[rev-vdW-DF2] Au3CuIn2Sn6 (space group P-3m1), (10-10) surface, 3.8 Å film: near-Fermi-level density of states (DOS, window half-width ≈ 0.2 eV) = 0.624 states/eV per atom
[DFT-r2SCAN] BaRu2Ge2 (space group Fddd), (010) face, 7.9 Å slab: near-Fermi-level density of states (DOS, window half-width ≈ 0.2 eV) = 0.682 states/eV per atom